DFT results

At the DFT-LDA level, Ga4Fe3Mn (#123) shows a K0 of 207 GPa.
According to SevenNet-0 (machine-learned potential), InSc3 (#221) has a K0 of 65 GPa.
At the r2SCAN meta-GGA level, Al9NiRu2Ti4 (#99) shows a K0 of 141 GPa.
According to SevenNet-l3i5 (machine-learned potential), Zn4PtSr (#187) has a K0 of 68 GPa.
According to rVV10, NiS2 (#186) has a K0 of 57 GPa. Experimentally, NiS2 (vaesite, Pa-3) has a bulk modulus of 109 GPa (isothermal, linear P-V fit to 4 GPa, static compression).
At the DFT (PBEsol) level, In3AlCd2Se8 (#166) shows a K0 of 61 GPa.
At the MACE-MPA-0 (machine-learned potential) level, OsFeNi4 (Pmmm) shows a K0 of 240 GPa.
According to PET-OMat-S (machine-learned potential), NiMo3V4 (#123) has a K0 of 206 GPa.
According to DFT (PBEsol), Ni2PtMnW2 (#99) (remark: not the ground state) has a K0 of 261 GPa.
At the PET-OMAD-S+D3(BJ) (machine-learned potential) level, SnZrHfS3Se3 (#8) shows a K0 of 45 GPa.
At the SevenNet-0 (machine-learned potential) level, Sc2InSbO6 (R3) shows a K0 of 117 GPa.
At the MACE-MPA-0 (machine-learned potential) level, VNiCa3O6 (#167) shows a K0 of 123 GPa.
At the DFT (PBEsol) level, Al5PAs3Sb (C2) (C2 order with 50% unlike pairs) shows a K0 of 70 GPa.
According to r2SCAN meta-GGA, Hf3PO (Cmcm) has a K0 of 181 GPa.
At the r2SCAN meta-GGA level, HgZnSeTe (Pmm2) shows a K0 of 50 GPa.
According to MACE-MPA-0 (machine-learned potential), Pt5Cu (P-62m) has a K0 of 209 GPa.